Simulation summary

ferroelectric Pca2_1 Hf0.5Zr0.5O2(001) film sandwiched between Mo(110) electrodes under short-circuit conditions, 8 cation planes thick, ordered alloy, bcc Mo strained to fit the film, abrupt single-domain model, polarization counted from cubic fluorite, with 1/6 O removed for each outermost cation at its top interface, polarized away from the top interface, at the interface that the polarization points away from; r2SCAN+rVV10 (remark: not checked against measurements); areal density of contacts from the film's O to the electrode's Mo 15.1 per nm²; shortest length of contacts from the film's O to the electrode's Mo 2.09 Å; mean length of contacts from the film's O to the electrode's Mo 2.18 Å; areal density of contacts from the film's Hf to the electrode's Mo 12.6 per nm²; shortest length of contacts from the film's Hf to the electrode's Mo 2.81 Å; mean length of contacts from the film's Hf to the electrode's Mo 3.39 Å